Task: estimate the rev-vdW-DF2//r2SCAN+rVV10 result for the reaction O-H* + TiBr4 → O-TiBr3* + HBr on amorphous SiO2 surface bearing 4.1 OH groups per nm² (1.45 nm² cell) (remark: r2SCAN+rVV10 missed its lab check on barriers; a higher saddle may lie on the way; a lower path may exist; one patch of a glass that a learned potential made; the slab has a lower form).
Answer: ETS relative to the separated reactants -0.10 eV

Task: estimate the r2SCAN + Landauer transport result for C at the asymmetric 61.9° grain boundary (1 -5 5)/(-7 -1 1) (Σ17) in bcc Mo (lowest arrangement found, 1.41 solute atoms per nm²) (remark: this method missed its lab check on pure metals' clean boundaries).
Answer: solute contribution to the specific grain boundary resistance 0.112 fΩ m², AR 1.06 fΩ m², mean electron reflection probability for incidence from the (1 -5 5) grain 54.9 %, mean electron reflection probability for incidence from the (-7 -1 1) grain 57.4 % and specific Landauer conductance (per unit area) 0.5275 ×10¹⁵ S/m²

Task: estimate the optB88-vdW//rev-vdW-DF2 result for the surface reaction CH3NC(ads) → CH2NC(ads) + H(ads) on ScSi(010) with mixed Sc/Si termination (c < a < b) (remark: the same calculation in rev-vdW-DF2 missed its lab check).
Answer: transition-state energy relative to the adsorbed reactant 1.02 eV

Task: estimate the binary-encounter-Bethe (BEB) theory on Hartree-Fock orbitals with an ωB97M-V threshold result for gaseous MoF5(SH) (name: pentafluoro(sulfanyl)molybdenum) (remark: not checked against measurements; Hartree-Fock's electronic state may differ from DFT's).
Answer: Maxwellian electron-impact ionization rate coefficient at Te = 2 eV 7.9e-17 m³/s, Maxwellian electron-impact ionization rate coefficient at Te = 3 eV 8.2e-16 m³/s, Maxwellian electron-impact ionization rate coefficient at Te = 5 eV 7e-15 m³/s and Maxwellian electron-impact ionization rate coefficient at Te = 10 eV 4.9e-14 m³/s

Task: estimate the DD-PBE0 on HSE06 geometries result for the Au-H pair (Au_Si–H_i) in diamond cubic Si (Fd-3m) (charge 0, spin 1, about Cs symmetry, nucleus: Si with 3 Si at 2.33 to 2.35 Å and 1 Au at 2.48 Å, 2.48 Å from the atom with the most spin, mean of 2 alike) (remark: the ground state is unsure).
Answer: spin density integrated over the atom's Voronoi cell 0.256 electrons

Task: estimate the PBE0-D3(BJ)//ωB97X-D3(BJ) result for the gas-phase dissociative electron attachment e⁻ + FeOF2 → FeF2 + O⁻ (remark: not checked against measurements; the double hybrid and the other functionals disagree).
Answer: thermochemical onset at 0 K 0.73 eV

Task: estimate the DFT (r2SCAN) result for Si-site Co at the (110) twin boundary in NiSi (MnP structure type) (substituting for Si 3.3 Å from the boundary plane, one solute atom per 0.68 nm²) (remark: not checked against measurements).
Answer: energy change on moving the solute from a substitutional site in bulk NiSi to the segregation site -0.11 eV

Q: What does transition-state theory on HSE06-D3(BJ)//r2SCAN+rVV10 give for the reaction AsH2C(CH3)3(g) → AsHC(CH3)3* + H* (dissociative adsorption) at neighbouring atoms of two dimers in one row (bare Ge and bare Ge) on clean Si(001)-(2×1) (2.36 nm² cell) (remark: r2SCAN+rVV10 missed its lab check on barriers; the path was followed in a higher electronic state)?
A: The log10 k (s⁻¹) for barrier crossing from the adsorbed state, 400 °C is 8.0, the log10 k (s⁻¹) for barrier crossing from the adsorbed state, 600 °C is 9.1, the log10 k (s⁻¹) for barrier crossing from the adsorbed state, 800 °C is 9.8 and the log10 k (s⁻¹) for barrier crossing from the adsorbed state, 1000 °C is 10.3.